Calculated properties

[PET-OMAD-S (machine-learned potential)] TiSi3C4 in R3m: lowest optical phonon frequency at Γ (imaginary shown as negative) = 109.2 cm^-1
[DFT-HSE06] L21 Co2MnSb: lowest optical phonon frequency at Γ (imaginary shown as negative) = 194.3 cm^-1
[DFT-PBEsol] AgGaGeSe4 in I-4, -1.2% uniaxial strain along [100]: lowest optical phonon frequency at Γ (imaginary shown as negative) = 50.97 cm^-1
[vdW-DF-cx] TiPtNiZn in I-4m2: lowest optical phonon frequency at Γ (imaginary shown as negative) = 130.4 cm^-1